[r2SCAN+D3(BJ)] POF [P2_1], arsenic substituting for phosphorus (As_P), 1 of 12 replaced (remark: doubtful: two programs disagree under rVV10): ⟨dNN⟩ (dopant site, 3-fold coordination) = 1.777 angstrom
[HSE06] BiTaO4 [P-1], Ge substituting for O (site 8 of 8), 1 in 16: ⟨dNN⟩ (dopant site, 3-fold coordination) = 2.410 angstrom, relative variation of the volume per atom = 5.306 %
[r2SCAN+D3(BJ)] Hf3Pt2Se10 [C2/m], I substituting for Se (site 5 of 5), 5% I (remark: doubtful: the cells may differ in a second way, such as a distortion that only some of them made, so their differences needn't come from the stated change): ⟨dNN⟩ (dopant site, 3-fold coordination) = 2.894 angstrom
[r2SCAN+D3(BJ)] tantalum(IV) sulfide (TaS2) [R-3m], oxygen substituting for sulfur (O_S), 3.12% O doping: ⟨dNN⟩ (dopant site, 3-fold coordination) = 2.096 angstrom